| Compound | Space group | System | Functional | Remark | Result |
|---|---|---|---|---|---|
| UReB3 | No. 194 | (0001) biaxial strain, ε = +3.6% | SevenNet-l3i5 (machine-learned potential) | - | energy relative to the unstrained cell 48.88 meV/atom; mean in-plane stress, positive in tension 18.64 GPa |
| LuCu2O4 | No. 88 | under uniaxial strain of +2% in the [001] direction, other dimensions fixed | SevenNet-l3i5 (machine-learned potential) | - | energy relative to the unstrained cell 4.631 meV/atom; uniaxial stress, positive in tension 6.755 GPa |
| Pb3Sb2O8 | C2/m | +3% biaxial strain in the (001) plane, other dimensions held | rev-vdW-DF2 | - | energy relative to the unstrained cell 9.732 meV/atom; mean in-plane stress, positive in tension 3.254 GPa |
| BaSiO3 | P212121 | +1.2% biaxial strain in the (001) plane | rigid-ion Morse (force field) | - | energy relative to the unstrained cell 1.497 meV/atom; mean in-plane stress, positive in tension 1.194 GPa |
| BeHg3S4 | No. 215 | (001) in-plane biaxial strain of +2.4%, no out-of-plane cell relaxation | r2SCAN | - | energy relative to the unstrained cell 10.70 meV/atom; mean in-plane stress, positive in tension 3.080 GPa |
| strontium hexaboride | No. 221 | uniaxial strain ∥ [110]: -1.5% | r2SCAN+D3(BJ) | - | energy relative to the unstrained cell 1.873 meV/atom; uniaxial stress, positive in tension -3.682 GPa |
| A-type lanthanum oxide | - | (11-20) in-plane biaxial strain of +2%, no out-of-plane cell relaxation | PBEsol | - | energy relative to the unstrained cell 9.330 meV/atom; mean in-plane stress, positive in tension 4.782 GPa |
| TaZn7 | No. 225 | uniaxial strain ∥ [111]: +3% | OFR2 | doubtful | energy relative to the unstrained cell 4.155 meV/atom |
| Ba3Y4O9 | No. 146 | (0001) biaxial strain, ε = -2.4% | PET-MAD-S 1.6 (machine-learned potential) | doubtful | energy relative to the unstrained cell 14.46 meV/atom; mean in-plane stress, positive in tension -5.820 GPa |
| SrCaMg2Zn2Ge4 | No. 21 | uniaxial strain ∥ [001]: -1% | PET-OMAD-S (machine-learned potential) | - | energy relative to the unstrained cell 0.379 meV/atom; uniaxial stress, positive in tension -0.619 GPa |
| Ca5S4Se | C2/m | +2.25% shear strain between [001] and [010] | PET-OMat-S (machine-learned potential) | - | energy relative to the unstrained cell 1.573 meV/atom; shear stress 0.936 GPa |
| Ir2Rh4Al3Ga3 | Pmmm | +1.6% uniaxial strain along [100] | HSE12 | - | energy relative to the unstrained cell 3.101 meV/atom; uniaxial stress, positive in tension 4.254 GPa |
| SbSe2 | C2/m | +1% biaxial strain in the (001) plane | PET-OMat-S+D3(BJ) (machine-learned potential) | - | energy relative to the unstrained cell 0.915 meV/atom; mean in-plane stress, positive in tension 0.506 GPa |
| σ-Ta2Al | P42/mnm | +1.2% biaxial strain in the (110) plane | EAM (force field) | - | energy relative to the unstrained cell 3.456 meV/atom; mean in-plane stress, positive in tension 2.549 GPa |
| AgCu5P | No. 123 | (100) biaxial strain, ε = -1.2% | MACE-MPA-0 (machine-learned potential) | - | energy relative to the unstrained cell 1.639 meV/atom; mean in-plane stress, positive in tension -1.655 GPa |
| CaAs | P-62m | -0.5% uniaxial strain along [0001] | MACE-MPA-0 (machine-learned potential) | - | energy relative to the unstrained cell 0.184 meV/atom; uniaxial stress, positive in tension -0.455 GPa |
| Cu3CS4 | No. 121 | under uniaxial strain of +1% in the [001] direction, other dimensions fixed | r2SCAN | - | energy relative to the unstrained cell 0.709 meV/atom; uniaxial stress, positive in tension 1.382 GPa |
| Cr4ZrSe8 | P-3m1 | +2.25% biaxial strain in the (0001) plane | SevenNet-0 (machine-learned potential) | - | energy relative to the unstrained cell 6.939 meV/atom; mean in-plane stress, positive in tension 2.277 GPa |
| bismuth-IV | - | uniaxial strain ∥ [001]: +1.5% | HSE06 | doubtful | energy relative to the unstrained cell 1.771 meV/atom |
| PbGeSeO6 | No. 149 | uniaxial strain ∥ [0001]: +0.75% | PBEsol | - | energy relative to the unstrained cell 0.269 meV/atom; uniaxial stress, positive in tension 0.900 GPa |
| ScPt2Ga7 | No. 139 | (110) biaxial strain, ε = +1.2% | r2SCAN | doubtful | energy relative to the unstrained cell 2.244 meV/atom |
| SmYCo | No. 71 | (100) in-plane biaxial strain of +1%, no out-of-plane cell relaxation | MACE-MPA-0 (machine-learned potential) | - | energy relative to the unstrained cell 1.322 meV/atom; mean in-plane stress, positive in tension 0.810 GPa |
| Ba2SiO4 | P21/m | -3.6% biaxial strain in the (100) plane, other dimensions held | r2SCAN | doubtful: two programs disagree under PBEsol | energy relative to the unstrained cell 22.47 meV/atom |
| PtSSe | No. 156 | uniaxial strain ∥ [11-20]: -0.5% | r2SCAN+D3(BJ) | - | energy relative to the unstrained cell 0.225 meV/atom; uniaxial stress, positive in tension -0.726 GPa |
| Ag2ZnSiSSe3 | No. 8 | (001) biaxial strain, ε = -1.2% | PET-OMAD-S (machine-learned potential) | - | energy relative to the unstrained cell 1.551 meV/atom; mean in-plane stress, positive in tension -0.916 GPa |
| moganite (silica) | No. 15 | uniaxial strain ∥ [100]: +1.5% | SevenNet-0 (machine-learned potential) | - | energy relative to the unstrained cell 0.274 meV/atom; uniaxial stress, positive in tension 0.742 GPa |
| V3CP | No. 63 | (001) biaxial strain, ε = +1% | PET-OMat-S (machine-learned potential) | - | energy relative to the unstrained cell 2.627 meV/atom; mean in-plane stress, positive in tension 3.630 GPa |
| trirutile-type lithium hexafluorotitanate | - | (100) biaxial strain, ε = +0.8% | PET-MAD-S 1.6 (machine-learned potential) | - | energy relative to the unstrained cell 0.434 meV/atom; mean in-plane stress, positive in tension 0.822 GPa |
| Pd3In | No. 221 | uniaxial strain ∥ [111]: +0.8% | SevenNet-l3i5 (machine-learned potential) | - | energy relative to the unstrained cell 0.521 meV/atom; uniaxial stress, positive in tension 1.254 GPa |
| D019 trititanium aluminide | - | (10-10) biaxial strain, ε = -2.4% | HISS | - | energy relative to the unstrained cell 12.27 meV/atom; mean in-plane stress, positive in tension -6.101 GPa |
| Hf2InTe4 | P2/m | +3% uniaxial strain along [010] | SevenNet-l3i5 (machine-learned potential) | - | energy relative to the unstrained cell 3.432 meV/atom; uniaxial stress, positive in tension 1.052 GPa |
| AgGaSe2O8 | No. 12 | uniaxial strain ∥ [001]: +1.2% | r2SCAN | - | energy relative to the unstrained cell 0.092 meV/atom; uniaxial stress, positive in tension 0.574 GPa |